Simulation summary

* In8Bi4Se3S in C222: hybrid DFT (HSE06) mean density of states in a window of roughly ±0.4 eV centred on EF 0.269 states/eV per atom
* trigonal Ti9Zn3CN2 in P-3m1: HISS mean density of states in a window of roughly ±0.4 eV centred on EF 0.451 states/eV per atom
* tetragonal LaAuGa2Al4 in P4/mmm, cadmium replacing gallium, substituted fraction x = 1/8: r²SCAN+SOC mean density of states in a window of roughly ±0.4 eV centred on EF 0.216 states/eV per atom
* orthorhombic pentaniobium trisilicide (Nb5Si3) in Fmmm, iridium replacing niobium (site 1 of 3), substituted fraction x = 1/20: DFT-PBEsol mean density of states in a window of roughly ±0.4 eV centred on EF 0.469 states/eV per atom
* tetragonal ScZrAl in I4mm, tantalum replacing zirconium, substituted fraction x = 1/9: rMS-RPBEl mean density of states in a window of roughly ±0.4 eV centred on EF 0.810 states/eV per atom
* Ca2RhIn8 in P4/mmm: r²SCAN+SOC mean density of states in a window of roughly ±0.4 eV centred on EF 0.391 states/eV per atom
* Cu3Sn in P63/mmc, W substituting for Cu, 1 in 18: hybrid DFT (HSE06) mean density of states in a window of roughly ±0.4 eV centred on EF 0.274 states/eV per atom
* tetragonal Zr2CoAl8 in P4/mmm, neutral aluminum vacancy (site 2 of 3), 33-site supercell: hybrid DFT (HSE06) mean density of states in a window of roughly ±0.4 eV centred on EF 0.287 states/eV per atom
* tetragonal Ba2PdAg3Sb4 in P-4m2: OFR2 (remark: doubtful) mean density of states in a window of roughly ±0.4 eV centred on EF 0.401 states/eV per atom
* tetragonal TiVMoCo in P4mm, aluminum replacing cobalt, substituted fraction x = 1/8: DFT (r2SCAN) mean density of states in a window of roughly ±0.4 eV centred on EF 0.811 states/eV per atom, spin polarization near the Fermi level 19.02 %, net spin magnetization integrated over the cell 3.498 μ_B, maximum local spin moment 1.410 μ_B
* trigonal Pd2AgSn2 in P-3m1, gallium replacing tin, substituted fraction x = 1/12: MGGAC mean density of states in a window of roughly ±0.4 eV centred on EF 0.307 states/eV per atom
* tetragonal ErIr2Si2 in I4/mmm, rhodium replacing iridium, dopant: Rh, 10%: HISS mean density of states in a window of roughly ±0.4 eV centred on EF 0.213 states/eV per atom, spin polarization near the Fermi level 0.98 %, net spin magnetization integrated over the cell 14.99 μ_B, maximum local spin moment 3.012 μ_B
* tetragonal TiTaMo6 in P4/mmm: DFT (r2SCAN) mean density of states in a window of roughly ±0.4 eV centred on EF 0.625 states/eV per atom
* BaPd2Al3 in P6/mmm, Cu substituting for Pd, 1 in 12: r²SCAN+rVV10 mean density of states in a window of roughly ±0.4 eV centred on EF 0.571 states/eV per atom
* monoclinic LaZn5Ga7 in C2: HSE12s (remark: doubtful) mean density of states in a window of roughly ±0.4 eV centred on EF 0.307 states/eV per atom
* L10 VRh, cobalt replacing rhodium, substituted fraction x = 1/16: BEEF-vdW mean density of states in a window of roughly ±0.4 eV centred on EF 1.116 states/eV per atom
* orthorhombic VWGeSi3 in Amm2: vdW-DF2 mean density of states in a window of roughly ±0.4 eV centred on EF 0.335 states/eV per atom
* orthorhombic TiAl2 in Cmmm, silver replacing titanium, dopant: Ag, 5.56%: DFT-PBEsol mean density of states in a window of roughly ±0.4 eV centred on EF 0.488 states/eV per atom
* monoclinic Ta3WSe8 in Cm, neutral selenium vacancy (site 8 of 8), 36-site supercell: optB88-vdW mean density of states in a window of roughly ±0.4 eV centred on EF 0.361 states/eV per atom
* trigonal TaWSe3Te in P3m1, neutral tellurium-on-tungsten antisite (next to 6 Se), 36-site supercell: r²SCAN+rVV10 (remark: doubtful: the cells may differ in a second way, such as a distortion that only some of them made, so their differences needn't come from the stated change) mean density of states in a window of roughly ±0.4 eV centred on EF 0.398 states/eV per atom
* tetragonal MgGa2 in I4/mmm: DFT (r2SCAN) mean density of states in a window of roughly ±0.4 eV centred on EF 0.366 states/eV per atom
* monoclinic TaW3S2Se6 in Pm: r²SCAN+D3(BJ) mean density of states in a window of roughly ±0.4 eV centred on EF 0.244 states/eV per atom
* trigonal CV2 in P-3m1: DFT-PBEsol mean density of states in a window of roughly ±0.4 eV centred on EF 0.636 states/eV per atom
* monoclinic Cu2RuPtZn in C2: DFT-PBEsol mean density of states in a window of roughly ±0.4 eV centred on EF 0.866 states/eV per atom, isotropic shear modulus μ (Hill approximation) 61.36 GPa, Hill Young's modulus EH 167.5 GPa, ω_max(Γ) of the simulation cell 241.2 cm^-1, energy of mixing ΔE_mix (reference states: Cu3PtZn and Ru3PtZn, both in space group C2/c) 136.0 meV/atom, νH 0.365